{"compound": "otherwise adsorbate-free Si(001)-(2×1) capped by one monolayer of Ge", "system": "reaction PHC(CH3)3* → PC(CH3)3* + H* (decomposition of an adsorbed fragment; the group's H moves to a surface Ge atom that is three or more bonds from its site, and its P atom bonds to a surface Ge atom that is two bonds from its site) at the two atoms of one dimer (Ge-PHC(CH3)3 and Ge-H), cell cross-section 2.36 nm² parallel to the surface", "method": "r2SCAN+rVV10", "length of the new H-Ge bond in the product [Å]": 1.54, "length of the new P-Ge bond in the product [Å]": 2.48}